Calculated properties

Within DFT-PBEsol, CdSnAs2 (R-3m) is found to have a ΔHf of -0.01 eV/atom. When CdSnAs2 (I-42d) is measured, the formation enthalpy is -60.7 kJ/mol.

The (11-20) surface of MgBeO2 (P3m1) (7.5 Å film) was studied in DFT-PBEsol, where its theoretical minimum vertical band gap equals 3.475 eV.

Within DFT-PBE, a Ta atom occupying a Mo lattice site (site 1 of 2) in MoWN2 (P3m1, #156) (Ta doping level: 25%) is found to have an electronic DOS in a window of about ±0.4 eV centered on the Fermi energy of 0.334 states/eV per atom.

Within PBE+D3(BJ), a 2D slab of alpha-GaTe (2-layer stack) is found to have an ionization potential (IP) of 4.91 eV. Measurements on GaTe (C2/m) find an ionisation energy of 4.95 eV.

Within DFT-r2SCAN, a (001) surface slab of In (about 11 Å thick, with tin in place of the outermost indium) (remark: doubtful: the k-mesh, or the interpolation on it, may be too coarse) is found to have an electronic DOS in a window of about ±0.2 eV centered on the Fermi energy of 0.461 states/eV per atom.

Within PET-OMat-S (machine-learned potential), a neutral Hg-site vacancy in CdHgSeTe (R3m, #160) (28-atom cell, chemical potentials of the pure elements) is found to have a defect formation enthalpy ΔHf of 1.82 eV.

Within vdW-DF-cx, BaSrO2 (P4/mmm) is found to have a theoretical maximum gap around the Fermi energy of 2.294 eV and a theoretical occupied-unoccupied gap of 2.294 eV.

The (10-10) face of InN (12.3 Å thick film) was studied in HSEsol, where its ionization potential (IP) equals 5.68 eV.

A 2D slab of 4H-SnS2 (2-layer stack) was studied in PBE+D2, where its ionization potential (IP) equals 6.71 eV. Experimentally, SnS2 (P-3m1) has an ionisation energy of 6.44 eV (single crystal, 300 K, slight surface contamination, possible band bending, XPS).

AlN was studied in DFT-PBE, where its harmonic average of the effective mass of holes over crystal directions equals 0.656 m₀.

Within PBE+D3(BJ), B substituting for C (site 2 of 2) in Pb3C2Ge (P3m1) (25% B) is found to have an electronic DOS in a window of about ±0.4 eV centered on the Fermi energy of 0.252 states/eV per atom.

Ca6SiGeO2 (Imm2, #44) was studied in PBEsol+D3(BJ) (remark: doubtful: it includes the strain energy of another functional's geometry), where its excess enthalpy over a mechanical mixture of Imma Ca3GeO and Imma Ca3SiO equals 0.114 meV atom⁻¹.

HfScSi (P6_3/mmc, #194) was studied in DFT-PBE, where its electronic DOS in a window of about ±0.2 eV centered on the Fermi energy equals 0.954 states/eV per atom.

Sn substituting for Ge in GeSi5 (P-1) (1 in 4) was studied in optB88-vdW, where its substitution energy E_sub equals 0.67 eV.

Within DFT-PBE, In4SbAsP2 (P-42m, #111) (remark: doubtful) is found to have a G_Hill of 21.54 GPa, an aggregate Young's modulus Y (VRH) of 56.40 GPa, a Hill-averaged Poisson ratio of 0.309, an empirically estimated Vickers hardness of 3.253 GPa, a polycrystalline longitudinal elastic wave velocity vl of 3.935 km s⁻¹ and a polycrystalline transverse sound velocity of 2.069 km s⁻¹.

The (11-20) face of GaInAs2 (P3m1, #156) (8.3 Å thick film) was studied in PET-OMAD-S (machine-learned potential), where its γ_surf equals 0.47 J m-2.

A 2D slab of Pb3CaI8 (P-3m1, #164) (2-layer stack) was studied in PET-OMat-S+D3(BJ) (machine-learned potential), where its cleavage energy equals 0.20 J m-2.

Within r2SCAN+D3(BJ), TaHfSSe3 (Cm, #8) is found to have an electronic DOS in a window of about ±0.2 eV centered on the Fermi energy of 0.324 states/eV per atom.

The (101) face of Bi2O2Se (I4/mmm, #139) (11.2 Å thick film) was studied in DFT-PBE, where its ⟨dNN⟩ equals 2.367 angstrom, its slab thickness between the outermost nuclei equals 9.777 angstrom and its shortest interatomic distance d_min equals 2.182 angstrom.

Within PW91, a Bi atom occupying a Ge lattice site (site 1 of 2) in SnGe3Se8 (P-4, #81) (1 of 6 replaced) (remark: doubtful) is found to have a total spin moment ms of the cell of 0.332 Bohr magnetons and a largest atomic spin magnetic moment of 0.066 Bohr magnetons.

The (100) face of B11 AgTi (8.6 Å thick film) was studied in RPBE (remark: doubtful: it includes the strain energy of another functional's geometry), where its γ_surf equals 1.50 J m-2.

A neutral Si-site vacancy (site 3 of 4) in Ge3Si7 (C2, #5) (40-atom supercell) was studied in DFT-r2SCAN, where its theoretical maximum gap around the Fermi energy equals 0.310 eV and its theoretical occupied-unoccupied gap equals 0.000 eV. As measured, Si0.70Ge0.30 (alloy, amorphous) has an optical gap of 1.5 eV (film, hydrogenated (a-Si1-xGex:H)).

A neutral Te vacancy in hexagonal FeTe (P63/mmc) (32-atom cell, Te-rich) was studied in MACE-MPA-0 (machine-learned potential), where its defect formation enthalpy ΔHf equals 1.99 eV.

Within DFT-PBE, a neutral N-site vacancy (site 1 of 4) in α-Si3N4 (P31c, #159) (28-atom cell, N-rich growth conditions) is found to have a defect formation enthalpy ΔHf of 5.36 eV.